- Mn substituting for Si at the coincidence interface of tetragonal MoSi2(110) with N-terminated TiN(111), 1 solute per 0.71 nm², 4:9 surface unit cell match, twist angle 0.1°, TiN strain 0.9% and 0.6%: GGA-PBEsol (remark: not checked against measurements; an idealized interface, with no sites tried inside the TiN; the solute relaxes over 1 Å off that site) impurity segregation energy at the most favourable site with respect to a substitutional lattice site in bulk MoSi2 (negative = exothermic) -1.44 eV
- Cl substituted for Mo at the coincidence interface of tetragonal MoSi2(110) and the Ru(0001) surface, 1 solute per 1.24 nm², 7:19 surface unit cell match, twist angle 4.2°, Ru strain 1.6% and 1.3%: GGA-PBEsol (remark: not checked against measurements; an idealized interface, with no sites tried inside the Ru) impurity segregation energy at the most favourable site with respect to a substitutional lattice site in bulk MoSi2 (negative = exothermic) -2.86 eV